Simulation summary

1T-CrTe2 (space group P-3m1), Se substituting for Te, 1 in 18; rev-vdW-DF2; substitution energy -0.44 eV
RuRh2Co2 (space group I4/mmm); GGA-PBEsol; net moment 0.76 μB/atom
Al4P2AsSb (space group Cm), (010) surface, 6.1 Å thin film; GGA-PBE; electron affinity 5.04 eV
orthorhombic CrVO4 (space group Cmcm), (110) surface, 13.8 Å thin film; GGA-PBE; electron affinity 4.41 eV
SrAu5 (space group P6/mmm), neutral missing strontium atom, 54 atoms/cell; GGA-PBE; density of states within about 0.4 eV of the Fermi level 0.330 states/eV per atom
Ge3Si3N8 (space group P-6), indium-on-germanium substitution, 1/6 substitution; GGA-PBEsol (remark: doubtful: the moment doesn't fit the electron count, so bands are partly filled on this k-mesh); net spin moment of the cell 0.668 μB; largest spin moment on one atom 0.194 μB
InGaAl2O6 (space group R3), tin-on-gallium substitution, 1/4 substitution; GGA-PBE; substitution energy 2.36 eV
ThMnSe3 (space group Cmcm); optB88-vdW (remark: not the ground state); density of states within about 0.4 eV of the Fermi level 0.258 states/eV per atom; spin polarisation near the Fermi level 25.03 %; largest spin moment on one atom 4.094 μB
Cu2FeSnSe4 (space group I-42m); GGA-PBEsol; density of states within about 0.4 eV of the Fermi level 0.413 states/eV per atom; largest spin moment on one atom 2.905 μB
Bi2Pd (space group I4/mmm); PBE+D3(BJ); density of states within about 0.4 eV of the Fermi level 0.386 states/eV per atom
Sn2Sb2Te5 (space group Cm), (010) surface, 12.4 Å thin film; HSEsol; calculated band gap 0.84 eV
GeSi2C2Sn (space group P3m1), nitrogen-on-carbon substitution (next to 1 Si), 25% N doping; TPSS (remark: doubtful); density of states within about 0.4 eV of the Fermi level 0.142 states/eV per atom
KNaH2S2 (space group Pm); r²SCAN; mean electron mass 0.39 m_e
SnSiO4 (space group Cmmm); GGA-PBEsol; shear modulus (Hill average) 128.6 GPa; Young's modulus (Hill average) 327.6 GPa
B2 RuAl (space group Pm-3m), Cd substituting for Al, 1 in 16; r²SCAN (remark: doubtful: two programs disagree under PBEsol); substitution energy 3.23 eV
Mg3SSeTe (space group P3m1); GGA-PBE; calculated widest gap near the Fermi level 1.425 eV; calculated gap between filled and empty levels 1.425 eV
HfTiV2O8 (space group P1); PBE+rVV10L; net moment 0.17 μB/atom
TaWS4 (space group P-6m2), neutral interstitial fluorine, pure-element reservoirs, 24-atom supercell; PET-MAD-S 1.6 (machine-learned potential) (remark: doubtful: it includes the strain energy of another functional's geometry); defect formation energy -0.27 eV
Sn2GeSe6, 2D sheet; PBE+D3(BJ); electron affinity 5.47 eV
TiPtSTe3 (space group Pm), selenium-on-tellurium substitution (site 2 of 3), 1/12 substitution; PBE+D3(BJ); density of states within about 0.4 eV of the Fermi level 0.284 states/eV per atom
MgZn3Si4O12 (space group C2); GGA-PBEsol; mean electronic relative permittivity 3.164; long-wavelength refractive index (mean over directions) 1.779
In3GaAs4 (space group R3m); r²SCAN; calculated gap between filled and empty levels 0.033 eV
Cd5S3Se2 (space group R3m), (11-20) surface, 6.3 Å thin film; SCAN; ionization energy 6.01 eV
BaCaF4 (space group R-3m), (11-20) surface, 6.2 Å thin film; PW91; ionization energy 6.30 eV
WZrS4 (space group P-6m2), neutral tungsten self-interstitial, 24 atoms/cell; PBE+D3(BJ); largest shift of a host atom 2.679 Å
MgCd2SeTe2 (space group P3m1); HSE06@PBE; calculated smallest direct gap 1.557 eV
InGaO3 (space group R-3), (0001) surface, 14.3 Å thin film; GGA-PBE; calculated smallest direct gap 1.594 eV; vs experiment: bulk InGaO3 (β-Ga2O3 type, C2/m): band gap = 3.3 eV (approximate)
NbWO4 (space group Cmmm), (100) surface, 3.5 Å film; r²SCAN; mean distance to the nearest neighbour 1.942 Å; distance between the film's outermost nuclei 2.635 Å; shortest distance between two atoms 1.912 Å
NiCu2 (space group Fm-3m), (111) surface, 9.5 Å thin film; GGA-PBE; surface energy 1.04 J/m2
CsCd4P3 (space group R-3m), (11-20) surface, 8.7 Å thin film; r²SCAN; mean distance to the nearest neighbour 2.692 Å; distance between the film's outermost nuclei 7.620 Å; shortest distance between two atoms 2.478 Å
AgCuCl2 (space group P3m1); SevenNet-0 (machine-learned potential); bulk modulus 43 GPa
TiZrPTe2 (space group R3m), 2D sheet, thickness 1 layer; PBE+D3(BJ); density of states within about 0.2 eV of the Fermi level 0.481 states/eV per atom